1. STeZn₂ (space group P3m1), under 1.5 GPa pressure: PBE ΔV/V -2.679 %
2. Ge₂PbSi (space group P3m1), under 4.5 GPa pressure: PBE ΔV/V -7.349 %
3. BaCaHf₂O₆ (space group P4/mmm), under 6 GPa pressure: PBE ΔV/V -3.455 %
4. Co₂Ga₃Ir (space group P4/mmm), under 6 GPa pressure: PBEsol ΔV/V -2.609 %
5. Au₄GaPb (space group R3), under 12 GPa pressure: PBEsol ΔV/V -9.807 %
6. GeS₄Sb₂ (space group I-4m2), under 1 GPa pressure: PBE ΔV/V -1.658 %
7. HfNbN2 (space group P-6m2), at 5 GPa: PBEsol ΔV/V -1.550 %
8. NbS₈W₃ (space group P-6m2), under 1 GPa pressure: PBE+D3(BJ) ΔV/V -1.745 %
9. anti-ThCr2Si2-type BiEr₂O₂, under 8 GPa pressure: PBEsol ΔV/V -10.68 %
10. GeP₂Si (space group P3m1), under 2 GPa pressure: rVV10 ΔV/V -5.433 %
11. NbBGe2 (space group R3m), at 5 GPa: PBEsol ΔV/V -3.653 %
12. hexagonal delafossite CuO₂Y, under 3 GPa pressure: PBE ΔV/V -2.489 %
13. Al₆NbW (space group P4/mmm), under 4 GPa pressure: r²SCAN ΔV/V -2.559 %
14. I₂OTeV₂ (space group P4mm), under 8 GPa pressure: r2SCAN+rVV10 ΔV/V -12.54 %
15. Ag₂PSe (space group R-3m), under 7.5 GPa pressure: PBEsol ΔV/V -6.219 %
16. AsBrFe₂ (space group P-6m2), under 15 GPa pressure: PBEsol ΔV/V -18.04 %
17. HfN₃W₂ (space group P-3m1), under 16 GPa pressure: PBE ΔV/V -4.404 %
18. Na2ScBiSb (space group P4/nmm), at 2 GPa: PBEsol ΔV/V -7.269 %
19. CaCu₂O₂ (space group I4₁/amd), under 10 GPa pressure: PBE ΔV/V -10.66 %
20. CdSiN2 (space group R3m), at 8 GPa: PBE ΔV/V -5.180 %
21. HfS₈Zr₃ (space group P-42m), under 3 GPa pressure: PBE ΔV/V -2.826 %
22. BIn₂OZr₄ (space group P-3m1), under 2 GPa pressure: PBEsol ΔV/V -1.666 %
23. WGe2 (space group I4/mmm), at 3 GPa: PBEsol ΔV/V -1.503 %
24. CCrNW (space group I-4m2), under 2 GPa pressure: PBEsol ΔV/V -0.609 %